Calculated properties

formula	symmetry	method	result	experiment
LiGd6ZnAl2	Cmm2, orthorhombic	DFT-PBE	mass density 6.65 g/cc; E_compound − E_competing phases 44 meV atom⁻¹; energy of cohesion 3.37 eV per atom; density of states at the Fermi energy 1.25 per eV per atom	-
TlMnCrCl6	F-43m	DFT (r2SCAN)	mass density 3.79 g/cc; energy of cohesion 3.24 eV per atom	-
Li10Be2O7	P-1, triclinic	DFT-PBE	mass density 2.09 g/cc; energy of cohesion 4.38 eV per atom	-
SrMnAs2	P21/m, monoclinic	DFT (r2SCAN)	mass density 5.18 g/cc; E_compound − E_competing phases -11 meV atom⁻¹; energy of cohesion 3.63 eV per atom; density of states at the Fermi energy 0.06 per eV per atom	-
MgPtO3	R-3, rhombohedral	r2SCAN+rVV10	mass density 8.33 g/cc; E_compound − E_competing phases 17 meV atom⁻¹; energy of cohesion 4.91 eV per atom	-
LiBF4	Cmcm, orthorhombic	DFT (r2SCAN)	mass density 2.59 g/cc; E_compound − E_competing phases -80 meV atom⁻¹; energy of cohesion 5.06 eV per atom	LiBF4 (orthorhombic): density 1.967 g/cm³
LuNi4In	F-43m, cubic	DFT (r2SCAN)	mass density 10.51 g/cc; energy of cohesion 4.61 eV per atom; density of states at the Fermi energy 0.77 per eV per atom	-
Cs2CaFe(CN)6	Fm-3m, cubic	DFT (r2SCAN)	mass density 2.67 g/cc; E_compound − E_competing phases -5 meV atom⁻¹; energy of cohesion 5.61 eV per atom	-
AuCrTe2	R-3m, rhombohedral	DFT (r2SCAN)	mass density 7.37 g/cc; E_compound − E_competing phases 52 meV atom⁻¹; energy of cohesion 3.13 eV per atom	-
CsRb2Bi	Fm-3m, cubic	r2SCAN+rVV10	mass density 4.73 g/cc; E_compound − E_competing phases -25 meV atom⁻¹; energy of cohesion 1.77 eV per atom	-
LiYbBi	Pnma, orthorhombic	r2SCAN+rVV10	mass density 8.71 g/cc; E_compound − E_competing phases -61 meV atom⁻¹; energy of cohesion 3.03 eV per atom	-
cubic CsGeI3	-	r2SCAN+rVV10	mass density 4.79 g/cc; E_compound − E_competing phases 10 meV atom⁻¹; energy of cohesion 2.76 eV per atom	-